Relaxed structures from a DFT study of the reaction Te(C2H5)2(g) → TeC2H5* + C2H5* (dissociative adsorption; TeC2H5 goes to the As atom and C2H5 to the Al atom) at two bonded surface atoms (bare Al and bare As) on clean AlAs(110)

They can include metastable forms, forms that only their symmetry keeps from distorting, and reference structures, such as a clean host or a free molecule. Many lattices were held, and may come from another functional. Learned potentials proposed many of the starting structures, and made any amorphous part.

A free molecule (4 C, 10 H and 1 Te atoms), relaxed in r2SCAN+rVV10:
15
pbc="F F F"
Te -0.833 0 0.761
C -0.801 0.108 -1.399
C -2.202 0.255 -1.964
H -2.169 0.316 -3.056
H -2.834 -0.596 -1.697
H -2.688 1.163 -1.596
H -0.17 0.958 -1.659
H -0.321 -0.807 -1.75
C 1.32 -0.133 0.925
C 1.75 -0.234 2.377
H 2.84 -0.298 2.451
H 1.428 0.64 2.95
H 1.331 -1.121 2.858
H 1.626 -1.01 0.352
H 1.724 0.76 0.446

A slab (30 Al, 30 As, 4 C, 22 H and 1 Te atoms), relaxed in r2SCAN+rVV10 with the first 24 atoms held:
87
Lattice="12.0183 0 0 0 11.331 0 0 0 27.5" pbc="T T F"
H 0 0.912 6
H 4.006 0.912 6
H 8.012 0.912 6
H 2.003 3.366 6.041
H 6.009 3.366 6.041
H 10.015 3.366 6.041
H 0 6.578 6
H 4.006 6.578 6
H 8.012 6.578 6
H 2.003 9.031 6.041
H 6.009 9.031 6.041
H 10.015 9.031 6.041
Al 0 0 7.29
Al 4.006 0 7.29
Al 8.012 0 7.29
As 2.003 4.249 7.29
As 6.009 4.249 7.29
As 10.015 4.249 7.29
Al 0 5.665 7.29
Al 4.006 5.665 7.29
Al 8.012 5.665 7.29
As 2.003 9.915 7.29
As 6.009 9.915 7.29
As 10.015 9.915 7.29
As -0.001 1.348 9.312
As 4.006 1.345 9.315
As 8.011 1.346 9.315
Al 2.003 2.762 9.261
Al 6.008 2.762 9.265
Al 10.014 2.763 9.264
As 4.005 7.016 9.314
As 8.012 7.013 9.314
As 12.017 7.003 9.33
Al 1.996 8.422 9.262
Al 6.01 8.422 9.259
Al 10.019 8.421 9.261
As 2.002 4.169 11.279
As 6.006 4.168 11.291
As 10.011 4.166 11.29
Al 4.002 5.597 11.29
Al 8.011 5.595 11.291
Al 12.014 5.592 11.327
As 1.998 9.814 11.295
As 6.011 9.805 11.295
As 10.015 9.811 11.294
Al 4.009 11.231 11.271
Al 8.009 11.239 11.277
Al 12.013 11.244 11.273
As 12.008 1.384 13.247
As 4.013 1.352 13.253
As 8.01 1.366 13.261
Al 2.009 2.771 13.32
As 3.993 7.025 13.31
As 8.015 7.023 13.308
Al 6.008 2.78 13.353
Al 10.006 2.804 13.361
As -0.001 6.99 13.357
Al 1.975 8.441 13.37
Al 6.005 8.436 13.375
Al 10.032 8.434 13.369
Al 4.005 5.133 14.817
Al 8.023 5.148 14.837
Al 4.009 10.859 14.817
Al 7.992 10.864 14.813
Al 12.003 10.888 14.797
Al 0.014 5.31 15.15
As 2.032 3.933 15.447
As 6.013 3.993 15.496
As 10.003 3.977 15.498
As 1.984 9.73 15.478
As 6.002 9.685 15.504
As 10.007 9.722 15.471
H 2.525 7.252 16.806
H 9.452 7.141 17.419
H 11.539 8.534 17.634
Te 0.374 5.98 17.8
C 2.38 6.81 17.794
H 3.01 5.925 17.901
C 9.819 7.439 18.404
C 11.302 7.76 18.365
H 9.256 8.329 18.7
H 1.99 8.711 18.757
C 2.606 7.82 18.898
H 3.651 8.143 18.877
H 9.593 6.639 19.114
H 11.691 8.042 19.344
H 2.401 7.403 19.887

A slab (30 Al, 30 As, 4 C, 22 H and 1 Te atoms), relaxed in r2SCAN+rVV10 with the first 24 atoms held:
87
Lattice="12.0183 0 0 0 11.331 0 0 0 27.5" pbc="T T F"
H 0 0.912 6
H 4.006 0.912 6
H 8.012 0.912 6
H 2.003 3.366 6.041
H 6.009 3.366 6.041
H 10.015 3.366 6.041
H 0 6.578 6
H 4.006 6.578 6
H 8.012 6.578 6
H 2.003 9.031 6.041
H 6.009 9.031 6.041
H 10.015 9.031 6.041
Al 0 0 7.29
Al 4.006 0 7.29
Al 8.012 0 7.29
As 2.003 4.249 7.29
As 6.009 4.249 7.29
As 10.015 4.249 7.29
Al 0 5.665 7.29
Al 4.006 5.665 7.29
Al 8.012 5.665 7.29
As 2.003 9.915 7.29
As 6.009 9.915 7.29
As 10.015 9.915 7.29
Al 2.006 2.748 9.24
As 0 1.339 9.308
As 4.012 1.339 9.325
As 8.01 1.339 9.32
Al 6.013 2.765 9.271
Al 10.014 2.755 9.263
As 4.013 7.004 9.327
As 8.007 7.01 9.319
As 12.016 7.025 9.307
Al 2.015 8.422 9.266
Al 6.004 8.425 9.265
Al 10.004 8.423 9.265
As 2.017 4.219 11.211
Al 12.008 11.198 11.249
As 6.023 4.173 11.295
As 10.013 4.177 11.285
Al 4.038 5.613 11.336
Al 8.018 5.618 11.319
Al 12.006 5.61 11.28
As 2.005 9.789 11.312
As 6.003 9.788 11.313
As 9.998 9.796 11.307
Al 4.007 11.222 11.289
Al 8.001 11.231 11.288
Al 1.993 2.723 13.128
As 12.006 1.357 13.167
As 4.015 1.354 13.277
As 7.99 1.364 13.261
Al 10.004 2.76 13.317
As 0.002 7.046 13.303
Al 5.997 2.811 13.365
As 3.999 6.925 13.401
As 8.032 7.035 13.359
Al 2.057 8.436 13.415
Al 5.979 8.413 13.403
Al 10.033 8.515 13.447
Al 11.803 5.174 14.785
Al 8.056 10.882 14.849
Al 7.937 5.136 14.871
Al 4.038 10.845 14.855
Al 0.12 11.15 15.022
As 1.963 4.131 15.172
As 6.012 3.91 15.53
As 9.932 3.923 15.51
Al 4.178 5.522 15.471
As 2.024 9.712 15.503
As 6.053 9.703 15.503
As 10.111 9.833 15.544
Te 1.55 2.04 16.712
H 3.538 7.474 16.973
C 3.977 6.489 17.177
H 6.039 7.178 17.405
H 11.87 3.82 17.792
H 3.229 5.954 17.781
H 10.617 1.677 18.001
C 5.274 6.642 17.978
C 0.321 2.957 18.264
H 5.695 5.67 18.254
C 11.32 1.968 18.786
H 5.118 7.21 18.903
H 1.025 3.292 19.027
H 11.789 1.064 19.184
H 10.746 2.427 19.598

A slab (30 Al, 30 As, 4 C, 22 H and 1 Te atoms), relaxed in r2SCAN+rVV10 with the first 24 atoms held:
87
Lattice="12.0183 0 0 0 11.331 0 0 0 27.5" pbc="T T F"
H 0 0.912 6
H 4.006 0.912 6
H 8.012 0.912 6
H 2.003 3.366 6.041
H 6.009 3.366 6.041
H 10.015 3.366 6.041
H 0 6.578 6
H 4.006 6.578 6
H 8.012 6.578 6
H 2.003 9.031 6.041
H 6.009 9.031 6.041
H 10.015 9.031 6.041
Al 0 0 7.29
Al 4.006 0 7.29
Al 8.012 0 7.29
As 2.003 4.249 7.29
As 6.009 4.249 7.29
As 10.015 4.249 7.29
Al 0 5.665 7.29
Al 4.006 5.665 7.29
Al 8.012 5.665 7.29
As 2.003 9.915 7.29
As 6.009 9.915 7.29
As 10.015 9.915 7.29
As 4.007 1.348 9.312
As 8.013 1.346 9.316
As 12.015 1.347 9.313
Al 2.002 2.76 9.262
Al 6.011 2.763 9.268
Al 10.014 2.763 9.266
As 4.006 7.006 9.317
As 8.011 7.01 9.316
As 12.017 7.012 9.318
Al 2.006 8.421 9.26
Al 6.006 8.421 9.261
Al 10.012 8.424 9.264
As 2.002 4.157 11.286
As 6.011 4.16 11.295
As 10.016 4.159 11.298
Al 0.002 5.588 11.293
Al 4.006 5.582 11.296
Al 8.012 5.588 11.292
As 1.999 9.824 11.285
As 6.007 9.817 11.291
As 10.007 9.814 11.3
Al 4.008 11.248 11.278
Al 12.008 11.242 11.275
Al 8.006 11.25 11.288
As 4.013 1.372 13.268
As 7.996 1.369 13.286
As 12.017 1.357 13.266
As 0.006 7.016 13.311
As 4 6.998 13.289
As 8.005 7.022 13.302
Al 2.022 8.435 13.343
Al 2.004 2.781 13.351
Al 5.997 2.816 13.386
Al 10.008 2.773 13.365
Al 5.989 8.433 13.358
Al 10.017 8.433 13.373
Al 12.008 5.128 14.829
Al 7.983 5.164 14.849
Al 8.026 10.846 14.822
Al 12.014 10.85 14.816
Al 4.038 10.864 14.812
Al 3.952 5.384 15.125
As 1.983 3.965 15.471
As 5.974 4.031 15.512
As 9.991 3.995 15.503
As 2.025 9.709 15.464
As 6.023 9.68 15.492
As 10.026 9.675 15.506
H 1.174 7.123 16.801
Te 3.759 6.966 17.396
C 1.625 6.816 17.748
H 1.439 5.753 17.911
H 3.918 4.413 18.243
H 6.321 5.192 18.35
H 1.375 8.75 18.682
C 4.198 5.331 18.764
C 1.179 7.697 18.896
H 0.101 7.581 19.053
C 5.649 5.335 19.2
H 3.512 5.49 19.6
H 5.919 6.269 19.7
H 1.682 7.436 19.831
H 5.829 4.512 19.898

A slab (30 Al, 30 As, 4 C, 22 H and 1 Te atoms), relaxed in r2SCAN+rVV10 with the first 24 atoms held:
87
Lattice="12.0183 0 0 0 11.331 0 0 0 27.5" pbc="T T F"
H 0 0.912 6
H 4.006 0.912 6
H 8.012 0.912 6
H 2.003 3.366 6.041
H 6.009 3.366 6.041
H 10.015 3.366 6.041
H 0 6.578 6
H 4.006 6.578 6
H 8.012 6.578 6
H 2.003 9.031 6.041
H 6.009 9.031 6.041
H 10.015 9.031 6.041
Al 0 0 7.29
Al 4.006 0 7.29
Al 8.012 0 7.29
As 2.003 4.249 7.29
As 6.009 4.249 7.29
As 10.015 4.249 7.29
Al 0 5.665 7.29
Al 4.006 5.665 7.29
Al 8.012 5.665 7.29
As 2.003 9.915 7.29
As 6.009 9.915 7.29
As 10.015 9.915 7.29
As 4.007 1.348 9.313
As 8.013 1.347 9.315
As 12.017 1.346 9.313
Al 2.002 2.76 9.262
Al 6.01 2.762 9.267
Al 10.015 2.762 9.265
As 0 7.013 9.317
As 4.006 7.005 9.318
As 8.011 7.01 9.316
Al 2.007 8.421 9.261
Al 6.006 8.421 9.26
Al 10.013 8.424 9.264
As 2.003 4.157 11.286
As 6.011 4.158 11.295
As 10.017 4.158 11.297
Al 0.002 5.586 11.29
Al 4.007 5.581 11.296
Al 8.012 5.586 11.291
As 2.002 9.823 11.288
As 6.008 9.819 11.288
As 10.01 9.816 11.298
Al 4.008 11.25 11.281
Al 12.013 11.243 11.278
Al 8.009 11.25 11.284
As 0.005 1.356 13.272
As 4.012 1.368 13.278
As 8.002 1.371 13.28
As 0.005 7.019 13.304
As 4.005 6.994 13.29
As 8.008 7.022 13.298
Al 2.024 8.43 13.344
Al 2.007 2.786 13.355
Al 6.001 2.81 13.385
Al 10.015 2.774 13.364
Al 5.991 8.433 13.352
Al 10.017 8.435 13.369
Al 12.015 5.14 14.827
Al 7.996 5.162 14.841
Al 8.03 10.849 14.815
Al 12.014 10.843 14.818
Al 4.027 10.852 14.817
Al 3.974 5.386 15.135
As 1.991 3.981 15.473
As 5.992 4.026 15.508
As 10.003 3.998 15.5
As 2.016 9.69 15.474
As 6.029 9.684 15.482
As 10.022 9.673 15.504
H 1.266 7.15 17.255
Te 3.893 7.053 17.358
H 1.729 5.579 17.945
H 3.944 3.834 18.013
C 1.874 6.658 18.02
H 5.829 5.512 18.291
C 4.847 5.669 18.744
C 4.113 4.362 18.954
H 3.146 4.506 19.441
C 1.611 7.213 19.404
H 1.757 8.295 19.435
H 4.711 3.709 19.598
H 4.979 6.232 19.669
H 0.577 7.004 19.695
H 2.263 6.76 20.156

A slab (30 Al, 30 As, 4 C, 22 H and 1 Te atoms), relaxed in r2SCAN+rVV10 with the first 24 atoms held:
87
Lattice="12.0183 0 0 0 11.331 0 0 0 27.5" pbc="T T F"
H 0 0.912 6
H 4.006 0.912 6
H 8.012 0.912 6
H 2.003 3.366 6.041
H 6.009 3.366 6.041
H 10.015 3.366 6.041
H 0 6.578 6
H 4.006 6.578 6
H 8.012 6.578 6
H 2.003 9.031 6.041
H 6.009 9.031 6.041
H 10.015 9.031 6.041
Al 0 0 7.29
Al 4.006 0 7.29
Al 8.012 0 7.29
As 2.003 4.249 7.29
As 6.009 4.249 7.29
As 10.015 4.249 7.29
Al 0 5.665 7.29
Al 4.006 5.665 7.29
Al 8.012 5.665 7.29
As 2.003 9.915 7.29
As 6.009 9.915 7.29
As 10.015 9.915 7.29
As 4.007 1.347 9.313
As 8.012 1.346 9.316
As 12.016 1.346 9.313
Al 2.002 2.759 9.261
Al 6.01 2.762 9.267
Al 10.014 2.762 9.266
As 4.006 7.005 9.319
As 8.011 7.01 9.316
As 12.017 7.012 9.317
Al 2.006 8.421 9.261
Al 6.006 8.421 9.261
Al 10.012 8.424 9.264
As 2.003 4.158 11.283
As 6.011 4.161 11.295
As 10.016 4.158 11.299
Al 0.002 5.587 11.291
Al 4.006 5.584 11.3
Al 8.012 5.588 11.292
As 1.999 9.822 11.287
As 6.008 9.816 11.291
As 10.008 9.813 11.3
Al 4.008 11.246 11.278
Al 8.007 11.249 11.287
Al 12.009 11.241 11.276
As 0.001 1.356 13.268
As 4.013 1.369 13.269
As 7.996 1.369 13.284
Al 2.007 2.781 13.345
As 0.006 7.014 13.309
As 4.002 6.998 13.296
As 8.006 7.021 13.303
Al 2.023 8.433 13.346
Al 5.996 2.814 13.383
Al 10.009 2.771 13.366
Al 5.99 8.434 13.361
Al 10.018 8.432 13.373
Al 12.009 5.121 14.821
Al 7.987 5.161 14.847
Al -0.001 10.847 14.818
Al 8.024 10.847 14.821
Al 4.033 10.859 14.813
Al 3.961 5.389 15.139
As 1.989 3.966 15.465
As 5.979 4.027 15.51
As 9.995 3.992 15.505
As 2.024 9.699 15.47
As 6.023 9.681 15.493
As 10.024 9.677 15.504
H 1.221 6.731 16.759
Te 3.778 6.955 17.436
C 1.624 6.837 17.77
H 1.358 7.832 18.129
H 4.165 4.393 18.221
H 6.486 5.426 18.187
H 1.5 4.749 18.36
C 4.39 5.324 18.744
H 0.07 5.715 18.713
C 1.166 5.733 18.696
C 5.862 5.46 19.084
H 3.755 5.403 19.628
H 6.07 6.392 19.614
H 6.171 4.626 19.722
H 1.505 5.891 19.722
